(101) BaMn2As2 surface (#139), outermost layer As, subsurface Mn, from the bulk band edges; HSE06 hybrid DFT; electron affinity: 3.89 eV
BaGa2O4 (Cmc21), (010) surface, ending in Ba over BaO2, from the bulk band edges; HSE06 hybrid DFT; electron affinity: 0.61 eV
(100) La4Cu3MoO12 surface (#11), outermost layer 4 O, subsurface 2 Cu, from the bulk band edges; HSE06 hybrid DFT; electron affinity: 3.58 eV
(01-15) Hf2Ru3Sb2 surface (#160), outermost layer Sb, subsurface Ru, from the bulk band edges; HSE06 hybrid DFT; electron affinity: 3.10 eV
(010) Ba3Sn2O7 surface (#65), outermost layer O, subsurface Ba, from the bulk band edges; r²SCAN+rVV10; electron affinity: 1.23 eV
CsTbSiS4 (P212121), (011) surface, ending in S (out of 3 S) over half a plane of Tb, S, Si, 2 S (out of 3 S) and Cs, from the bulk band edges; r²SCAN+rVV10 (remark: 4f levels left out); electron affinity: 2.81 eV
(110) cubic perovskite LaCrO3 surface, outermost layer a half layer of O, subsurface LaCrO, from the bulk band edges; r²SCAN+U; electron affinity: 2.80 eV
(100) Li2CuO2 surface (#12), outermost layer Li, subsurface O, from the bulk band edges; HSE06 hybrid DFT; electron affinity: 1.69 eV